[r²SCAN+D3(BJ)-ATM] InAlPAs in I212121, neutral P vacancy, 32-atom cell, from the pure elements (remark: doubtful: it includes the strain energy of another functional's geometry): defect formation enthalpy ΔH_f = 3.63 eV
[SCAN] tetragonal Ga4PAs2Sb in I-4 (remark: doubtful: it includes the strain energy of another functional's geometry): ΔE_f = -0.31 eV/atom
[LDA] tetragonal MgAgSn in I4/mmm, (110) slab, 6.8 Å thin film: average DOS within approximately ±0.2 eV of the Fermi level = 0.520 states/eV per atom
[r²SCAN+D3(BJ)] monoclinic NaGaAs in C2/m, neutral missing gallium atom (V(Ga)), 36-site supercell: calculated largest E_g near the Fermi energy = 0.491 eV, calculated occupied-unoccupied gap = 0.000 eV
[LDA] monoclinic GaAl3As4 in Cm, neutral aluminum antisite on the arsenic site (Al(As)) (site 1 of 8), 32 atoms per supercell, pure elements as reference (remark: doubtful: it includes the strain energy of another functional's geometry): defect formation enthalpy ΔH_f = 3.25 eV
[OFR2] ScSeS in P21, (100) surface, 14.7 Å film (remark: doubtful: the cells may differ in a second way, such as a distortion that only some of them made, so their differences needn't come from the stated change): calculated minimum direct band gap = 0.785 eV
[r²SCAN+D3(BJ)] tetragonal MgZnSi2P4 in I-4, selenium atom occupying a phosphorus lattice site (Se(P)), 1/16 substitution: ΔE_sub = 0.75 eV
[optPBE-vdW] Sc6RuTe2 in P31m, P substituting for Te, 1 in 6 (remark: doubtful: it includes the strain energy of another functional's geometry): ΔE_sub = -0.49 eV
[r²SCAN] tetragonal Hf2Ni2AlSb in I-42d: second-order elastic constant C44 = 82.97 GPa, ν (Hill average) = 0.240, polycrystalline longitudinal sound velocity = 5.148 km s⁻¹, shear sound speed (polycrystalline) = 3.010 km s⁻¹, Debye temperature from elastic constants = 380.2 K
[MACE-MPA-0 (machine-learned potential)] monoclinic La2AlGaO6 in P2_1/c: ΔE_f = -3.15 eV/atom
[GGA-PBEsol] Cu4Al in P213, Hg substituting for Al, 1 in 8: average DOS within approximately ±0.4 eV of the Fermi level = 0.311 states/eV per atom
[GGA-PBEsol] orthorhombic Mg2PbSe2Te in Cmc2_1 (remark: doubtful): effective mass of electrons = 0.31 mₑ
[GGA-PBEsol] monoclinic CsKO in C2/m: length of lattice vector a = 13.37 angstrom, lattice parameter b = 4.104 angstrom, cell length c = 6.995 angstrom, mass density = 3.359 g/cc, nearest-neighbor distance averaged over all atoms = 2.656 angstrom, β angle of the conventional unit cell = 104.3 deg
[r²SCAN] Mg2Zn3S5 in I-4m2, (100) surface, 7.7 Å film: E_vac − E_CBM = 3.22 eV
[MS-B86bl] Fe3As in Pm-3m, (111) surface, 6.2 Å film: magnetic moment per atom = 1.94 μB per atom
[BLYP] hexagonal Y3NiZn2Al3 in P-62m, (10-10) slab, 18.0 Å thin film: E_vac − E_F = 2.07 eV
[GGA-PBEsol] Cu3AgCd2Ge2Te8 in C2: avg. distance from Cu to its 4 NNs = 2.548 angstrom, avg. distance from Ag to its 4 NNs = 2.705 angstrom
[r²SCAN] rhombohedral HfAs in R3m, neutral missing hafnium atom (V(Hf)) (site 1 of 2), 28-atom host supercell, Hf-rich regime: defect formation enthalpy ΔH_f = 2.38 eV
[LDA] ZnTaNbN4 in Imma (remark: doubtful: it includes the strain energy of another functional's geometry): mixing energy relative to ZnTa2N4 and ZnNb2N4 in the Fd-3m structure = 0.638 meV atom⁻¹
[HSE] tetragonal MnFe3 in I4/mmm, (100) slab, 3.4 Å thin film: E_vac − E_F = 4.36 eV
[PBEsol+D3(BJ)] Sr4Te3S in Pm-3m: bulk modulus B = 43 GPa
[GGA-PBEsol] orthorhombic In5As2Sb3 in Imm2, (010) slab, 11.2 Å thin film: E_vac − E_CBM = 4.30 eV
[GGA-PBEsol] cubic Cs3CoH6 in Fm-3m: Voigt–Reuss–Hill shear modulus = 13.57 GPa, Young's modulus E in the Hill approximation = 34.18 GPa, second-order elastic constant C11 = 45.04 GPa, second-order elastic constant C12 = 13.08 GPa, second-order elastic constant C44 = 12.16 GPa
[HSE] tetragonal EuRhSi3 in I4mm, (100) slab, 4.2 Å thin film: calculated VBM–CBM gap = 0.00 eV